Calculated properties

Q: What does r2SCAN molecular dynamics give for the recoil ejection of Cl from the surface of initially clean Si(100)-p(2×2) (asymmetric dimers) with 0.8 HCl/nm² added (outermost Cl atom with 1 Cl-Si bond to the surface, 5.064 eV recoil along the outward surface normal, 1.18 nm² cell, 0 K, single trajectory)?
A: The normal kinetic energy of the Cl atom at 10.14 fs is 4.15 eV, the normal kinetic energy of the Cl atom at 22.36 fs is 2.86 eV, the normal kinetic energy of the Cl atom at 35.56 fs is 1.92 eV, the normal kinetic energy of the Cl atom at 53.16 fs is 1.18 eV and the normal kinetic energy of the Cl atom at 75.16 fs is 0.80 eV.